a freestanding ZrO2 membrane with (100) faces and 6 cation layers, derived from the polar oIII polymorph (Pca2_1) (1×2 surface cell, polar axis c, bare, 1 Be on the Zr sublattice and 1 O vacancy per 51 Å² cell, defects in the middle layers) was studied in r2SCAN+rVV10 (remark: not checked against measurements; the doped film is only metastable), where its mean effective co-ordination number of beryllium equals 3.0, its ⟨d_bond⟩ of Be equals 1.565 Å, its mean net atomic charge of Be from Bader analysis equals 1.73 e, its shortest Be–V_O distance equals 2.77 Å and its mean change of the bond vectors well away from the dopants equals 0.11 Å. Within PW6B95-D3(BJ)//ωB97X-D3(BJ), the abstraction reaction Si(OCH3)4 + Br → Si(OCH2)(OCH3)3 + HBr in the gas phase is found to have an enthalpy change from reactants to products at 298 K of 38.7 kJ mol⁻¹. The band of the symmetric C-H stretch of CH3 bonded to C (one mode per cell) at the reacting site after the step N-Hf(NH2)(NEtMe)2* + NH3 → N-Hf(NH2)2(NEtMe)* + HNEtMe (earlier: Hf(NEtMe)4 binds at N-H and loses NEtMe as HNEtMe, then NH3 replaces the grafted group's NEtMe with NH2, releasing HNEtMe) on NH2/NH-terminated β-Si3N4(0001) (6.0 NH2 nm⁻², 6.0 NH nm⁻²) (in-plane cell area of 1.5 nm²) was studied in DFT-PBEsol (remark: the product may have lower forms), where its average length of the stretching bonds equals 1.104 Å. Within PBEsol on rescaled r2SCAN geometries, cleavage along the (110) plane of RuO2 [#136] (rutile structure, cleaved between atomic layers 0.70 Å apart, both surfaces O-terminated) (remark: not checked against measurements) is found to have a relaxed W_sep (1×1 cell, total for the two surfaces) of 2.63 J m⁻². Within PBEsol on HSE06 geometries, a substitutional As dopant paired with a substitutional Se dopant (AsSi–SeSi) in Si (charge 0, spin 1/2, about C3v symmetry, nucleus: Si with 4 Si at 2.35 to 2.36 Å, 3.86 Å from the atom with the most spin, mean of 3 alike) (remark: probably depends on the cell's size) is found to have a Voronoi spin population of the atom of 0.009 electrons. Within r2SCAN+rVV10, the band of the O-H stretch of weakly hydrogen-bonded OH bonded to two Al (the highest in wavenumber of 3 such; 2 modes per cell) at the reacting site after the step Ru(dmbd)(CO)3 → Ru(dmbd)(CO)2* + CO (dmbd = 2,3-dimethylbutadiene) on hydroxylated α-Al2O3(0001), with 15.3 bridging OH per nm² (1.4 nm² cell) (remark: such values missed their lab check in r2SCAN+rVV10; the product may have lower forms; rough for a hydrogen-bonded group) is found to have an anharmonic wavenumber estimated from a Morse potential of 3673 cm^-1. Within PBEsol on HSE06 geometries, Mo incorporated on the In sublattice paired with a vacancy on the In sublattice (MoIn–VIn) in bixbyite In2O3 [#206] (charge +1, spin 1/2, on the In site with 6 O at a mean 2.18 Å and the In site with 6 O at a mean 2.19 Å, about C1 symmetry, nucleus: O with 4 In at 2.16 to 2.22 Å, 2.66 Å from the atom with the most spin) (remark: this charge is never the stable one) is found to have an isotropic hyperfine parameter a for ¹⁷O of -1.91 MHz, an anisotropic ¹⁷O hyperfine coupling constant b (A∥ = a + 2b) of -14.9 MHz and a Voronoi spin population of the atom of 0.092 electrons. the gas-phase oxidative addition NbCp(CO)3 + SiH2Cl2 → NbH(SiHCl2)Cp(CO)3 was studied in PBE0-D3(BJ)//ωB97X-D3(BJ) (remark: the same calculation in ωB97M-V missed its lab check on transition metals' reaction enthalpies), where its enthalpy change from reactants to products at 298 K equals -136.9 kJ mol⁻¹.